Computed values

nitrogen-on-oxygen substitutional defect in amorphous indium-gallium-zinc oxide (In:Ga:Zn molar ratio of 4:1:1), O site, d(In–O) = 2.11, 2.11, 2.11 Å in the defect-free cell; DD-PBE0 (remark: a learned potential made the glass; not checked against measurements, and a related check on crystals missed; a single hole may be bound too weakly; one site in one model; may include the glass's own relaxation); charge-state transition level (+1/0) under the CBM 1.47 eV; charge-state transition level (0/-1) under the CBM 0.97 eV; charge-state transition level (+1/0) referenced to the VBM 1.51 eV; charge-state transition level (0/-1) referenced to the VBM 2.01 eV
C-adatom-covered ε-TaN(10$\bar{1}$1) (N-terminated), periodic surface cell of 1.12 square nanometres; rev-vdW-DF2 (remark: not checked against measurements; the surface itself rearranges; lies above a mixture of thinner and denser layers in rev-vdW-DF2); average formation energy per adsorbate at a coverage of 7.1 nm⁻², relative to gas-phase CH$_{4}$ and H$_{2}$ 2.78 eV
reaction TiBr4* + SiH3* → TiBr3* + SiH3Br* on Si-terminated TiSi(210) (axes b < c < a); RPBE//rev-vdW-DF2 (remark: this method puts whole depositions too far uphill); ΔE$_{r}$ (each adsorbed species calculated separately) -0.29 eV
dissociation of SnCl$_{3}$ into SnCl$_{2}$ and Cl in the gas phase; B2GP-PLYP-D3(BJ)//ωB97X-D3(BJ) (remark: not checked against measurements); BDE at 0 K 1.74 eV
the gas-phase reaction Cr(CO)5(py) → Cr(CO)5 + pyridine, py: pyridine; a collision-limit estimate on PBE0-D3(BJ) (remark: not checked against measurements); log10 of the upper limit to the high-pressure-limit rate constant (s⁻¹) at 200 °C 3.8; log10 of the upper limit to the high-pressure-limit rate constant (s⁻¹) at 300 °C 6.5; log10 of the upper limit to the high-pressure-limit rate constant (s⁻¹) at 400 °C 8.4
bare Cu(111) surface, reaction [C5H4N]* + Hf(OtBu)4 → OtBu* + [C5H4N]Hf(OtBu)3* (Hf(OtBu)4 = tetrakis(tert-butoxo)hafnium) at a full inhibitor layer of pyridine (bound by pyridine → C5H4N* + ½ H2; 4.7 per nm²), less one molecule per cell,, 1.48 nm² periodic slab, gas held at 10 Pa; transition-state theory on optB88-vdW//r2SCAN+rVV10 (remark: not checked against measurements; a surface atom is drawn up, over an unknown barrier; from a constrained structure, not a true saddle; the final products' energy is unknown; with estimated vibrations); log10 of the site-normalized net reaction rate in s⁻¹ at 150 °C, with competing channels neglected -23.7; log10 of the site-normalized net reaction rate in s⁻¹ at 250 °C, with competing channels neglected -20.0; log10 of the site-normalized net reaction rate in s⁻¹ at 350 °C, with competing channels neglected -17.5
amorphous SiO$_{2}$ on an amorphous InGaZnO$_{4}$ substrate (structural model 2), O atom (bonded to 1 Si at 1.62 Å and 2 In at 2.25 to 2.32 Å; 4.1 Å from the defect's centre; 0.5 Å into the amorphous InGaZnO4 from the interface) at an O vacancy with added H (charge +1; 2.8 Å into the amorphous SiO2 from the interface) in a stack; HSE06 ΔSCF (remark: atoms' shifts narrowly missed their lab check; one small model of the interface; atoms move off their sites); O 1s core-level shift relative to the same atom in the defect-free structure 0.22 eV
wurtzite AlN(0001) thin film sandwiched between NbN(110) electrodes under short-circuit conditions, t$_{FE}$ = 8 cation layers, NbN (rock salt) strained to the FE, abrupt interfaces, single domain; LDA on r2SCAN+rVV10 geometries (remark: the same calculation in r2SCAN+rVV10 missed its lab check; includes any change in the interface's bonding); electron barrier change ΔΦ$_{n}$ upon polarization switching (away from the electrode minus toward it) 0.66 eV